Cu₅AgCo (R3m)
functional: SevenNet-0 (machine-learned potential)
lowest optical phonon at the zone centre (negative if imaginary): 40.01 cm⁻¹

Cd2ZnSe2Te (I-4m2)
functional: r²SCAN
lowest optical phonon at the zone centre (negative if imaginary): 33.32 cm⁻¹

AuIrCa (Imma)
functional: PET-OMat-S (machine-learned potential)
lowest optical phonon at the zone centre (negative if imaginary): 50.15 cm⁻¹

C₃H₂₀N₄S₁₀ (Fmm2)
functional: r2SCAN+D3(BJ)
lowest optical phonon at the zone centre (negative if imaginary): 20.91 cm⁻¹